DFT results

Task: estimate the HSEsol result for beta-PdCu (remark: doubtful: the average over energy may be far from the value at the Fermi level itself, and can even change the other way).
Answer: D(E) averaged from about 0.4 eV below to about 0.4 eV above EF 0.367 states/eV per atom

Q: What does LDA give for tetragonal Y2Ir3NiAl4 [P-4m2]?
A: The D(E) averaged from about 0.4 eV below to about 0.4 eV above EF is 0.572 states/eV per atom.

Task: estimate the HSE result for Re incorporated on the Ge sublattice in β-Ge3N4 [P63/m] (substituted fraction x = 1/18) (remark: doubtful: two programs disagree under PBEsol).
Answer: highest spin moment of any atom 0.472 Bohr magnetons

Task: estimate the r²SCAN result for a neutral vacant Pd site (4-fold site) in tetragonal SrPd2GaSi [P4/nmm] (40-atom supercell, referenced to the pure elements).
Answer: defect formation enthalpy ΔHf 2.1 eV

Task: estimate the HISS result for the orthorhombic Fr2Ni3S4(1 1 0) surface [Fmmm] (10.1 Å slab).
Answer: conduction band minimum below the vacuum level 3.0 eV

Q: What does r²SCAN give for an isolated sheet of W3MoS4Te4?
A: The IP is 5.2 eV.

Task: estimate the evGW0@r2SCAN result for a neutral vacant P site (site 1 of 2) in orthorhombic K2P3 [Fddd] (periodic cell with 40 atoms).
Answer: calculated HOMO-LUMO energy gap ΔEHL 1.622 eV

Task: estimate the GGA-PBEsol result for monoclinic Ba5CaO6 [C2/m].
Answer: atomic volume 19 A^3/atom

Task: estimate the HSE result for an isolated sheet of trigonal MnSbTe [P3m1] (number of layers: 2).
Answer: D(E) averaged from about 0.2 eV below to about 0.2 eV above EF 0.354 states/eV per atom, degree of spin polarisation around EF -7.03 % and highest spin moment of any atom 3.910 Bohr magnetons

Task: estimate the HISS result for the tetragonal Rb2VCl4Br2(1 0 1) surface [I4/mmm] (11.5 Å slab).
Answer: highest spin moment of any atom 1.020 Bohr magnetons

Q: What does PBEsol+D3(BJ) give for tetragonal ordered Cs1.5Rb0.5S [P-4m2]?
A: The calculated maximum bandgap in the neighbourhood of the Fermi energy is 1.946 eV and the calculated HOMO-LUMO energy gap ΔEHL is 1.946 eV.

Q: What does GGA-PBEsol give for Ta incorporated on the Hf sublattice (site 2 of 2) in tetragonal ordered Hf0.6Ti0.4N [I4/mmm] (substituted fraction x = 1/15)?
A: The substitutional energy is 1.4 eV.

Task: estimate the GGA-PBEsol result for the (100) surface of PuOBr [P4/nmm] (4.0 Å film).
Answer: γ_surf 0.5 J/m²

Task: estimate the HSE result for monoclinic HfAsO4F [C2/m].
Answer: length of lattice vector a 8.819 Å, length of lattice vector b 6.673 Å and lattice constant c 6.429 Å

Task: estimate the r2SCAN+SOC result for vanadium incorporated on the Ti sublattice in HfGa2-type TiAl2 (substituted fraction x = 1/8).
Answer: D(E) averaged from about 0.4 eV below to about 0.4 eV above EF 0.458 states/eV per atom

Q: What does HSEsol give for rhombohedral ordered Hf0.5Ti0.5Ni [R-3m]?
A: The D(E) averaged from about 0.2 eV below to about 0.2 eV above EF is 0.379 states/eV per atom and the mean Fermi speed is 3.348 10⁵ m/s.

Q: What does r2SCAN+D3(BJ) give for the cubic ScAgCuIn(1 1 0) surface [F-43m] (9.2 Å slab)?
A: The D(E) averaged from about 0.2 eV below to about 0.2 eV above EF is 0.531 states/eV per atom.

Q: What does r²SCAN give for a neutral vacant Zr site in tetragonal ZrCoPt2 [I4/mmm] (periodic cell with 36 atoms)?
A: The D(E) averaged from about 0.4 eV below to about 0.4 eV above EF is 0.506 states/eV per atom, the degree of spin polarisation around EF is -28.39 %, the total magnetic moment per cell is 16.43 Bohr magnetons and the highest spin moment of any atom is 2.068 Bohr magnetons.

Task: estimate the vdW-DF-cx result for the tetragonal LaYBi(1 0 0) surface [I4/mmm] (8.9 Å slab).
Answer: D(E) averaged from about 0.2 eV below to about 0.2 eV above EF 1.270 states/eV per atom

Task: estimate the r2SCAN+rVV10 result for a sheet of GeO [Pmn21] (2 layers).
Answer: energy of cleavage 0.4 J/m²

Q: What does GGA-PBEsol give for the (010) surface of Ni3Si4 [C2/m] (9.0 Å film)?
A: The D(E) averaged from about 0.2 eV below to about 0.2 eV above EF is 0.445 states/eV per atom.

Task: estimate the LDA result for Ag incorporated on the Ga sublattice in wolframite-type GaTaO4 (substituted fraction x = 1/4) (remark: doubtful: the moment doesn't fit the electron count, so bands are partly filled on this k-mesh).
Answer: total magnetic moment per cell 1.743 Bohr magnetons and highest spin moment of any atom 0.643 Bohr magnetons

Q: What does GGA-PBEsol give for the tetragonal RuPd2NiGe2(1 0 0) surface [P42/nmc] (7.3 Å slab)?
A: The D(E) averaged from about 0.2 eV below to about 0.2 eV above EF is 0.635 states/eV per atom.

Q: What does r2SCAN+rVV10 give for Al substituting for B in YFeCo3B [P6/mmm] (1 in 6) (remark: doubtful: it includes the strain energy of another functional's geometry)?
A: The substitutional energy is 1.6 eV.